Computed values

## rhombohedral Mn4Ni4PtGa (R-3m, rhombohedral)
PBE results
anisotropy field B_a from DFT-PBE: -2.9 T
magnetic hardness parameter κ (PBE): 0.00
upper bound on the energy product (PBE): 0 kJ/m³
net magnetisation μ0M calculated with the PBE functional: 1.57 T